Computed values

* KNi2TiO3(AsO4) (R-3): r²SCAN+U+rVV10 bulk modulus 103 GPa
* Ca2MgMoO6 (P-1): r2SCAN meta-GGA bulk modulus 124 GPa
* TiMn (Pm-3m): r2SCAN meta-GGA bulk modulus 92 GPa
* Co21Si2C6 (Fm-3m): DFT (PBEsol) bulk modulus 303 GPa
* TlLuO2 (R-3m): r2SCAN meta-GGA bulk modulus 101 GPa
* Hf2Zr4Pb2SnC4 (P3m1): r2SCAN meta-GGA bulk modulus 134 GPa
* RaRhCu (Imma): DFT (PBEsol) bulk modulus 83 GPa
* La2Os3Rh (P6_3/mmc): DFT-LDA bulk modulus 194 GPa
* KNa2SrPd6B2 (P6/mmm): r2SCAN meta-GGA bulk modulus 63 GPa
* Ni3SnSb (P-6m2): r2SCAN meta-GGA bulk modulus 145 GPa
* CaAl2ThO6 (Pmc21): r2SCAN meta-GGA bulk modulus 196 GPa
* Li3FeAl2O6 (P4_32_12): r²SCAN+U bulk modulus 95 GPa
* Na3W7N12 (P-31m): r2SCAN meta-GGA bulk modulus 217 GPa
* antiperovskite PtCu3N: r2SCAN meta-GGA bulk modulus 198 GPa
* Y3Ni4 (Cmcm): r2SCAN meta-GGA bulk modulus 98 GPa
* Zr30NiIn4CBi18 (P31m): r2SCAN meta-GGA bulk modulus 100 GPa